Computed values

According to one-shot HSE06 on r2SCAN+rVV10 orbitals and geometries, a free-standing (001) film of 6 cation layers cut from polar orthorhombic (Pca21) ZrO2 (polar axis c, in-plane lattice relaxed, with areas as cut, with 1 × (OH⁻ added on the positive face and H⁺ added on the negative face) per 27 Å² cell) (remark: this method missed its lab check; sensitive to the arrangement of H; the k-mesh can miss a band edge) has an IE from the bulk valence band edge (P⁺ face) of 7.46 eV and an ionization energy from the bulk VBM at the negative polar surface of 7.45 eV.
At the one-shot HSE06 on r2SCAN+rVV10 orbitals and geometries level, a substrate-free Hf0.5Zr0.5O2 film with a thickness of 6 cation layers, cut parallel to the (001) plane of the polar Pca21 crystal (polar axis along c, alternating Hf and Zr planes, 2 H2O adsorbed on each surface and 1 H⁺ transferred from the positive to the negative surface per 26 Å² cell) (remark: this method missed its lab check; sensitive to the arrangement of H; the k-mesh can miss a band edge) shows an IE from the bulk valence band edge (P⁺ face) of 6.77 eV and an ionization energy from the bulk VBM at the negative polar surface of 6.23 eV.
According to r2SCAN+rVV10, an antipolar o-HfO2 (001) film (Pbca, freestanding, 6 cation layers thick) (2 adsorbed H2O per face per 52 Å² surface unit cell, indices based on a 10.0 × 5.2 × 5.0 Å unit cell) (remark: the same calculation in HSE06 missed its lab check; sensitive to the arrangement of H; the k-mesh can miss a band edge) has an ionisation potential from the bulk valence band maximum at the higher-vacuum-level face of 7.52 eV and an ionization energy from the bulk VBM at the surface with the lower vacuum level of 7.13 eV.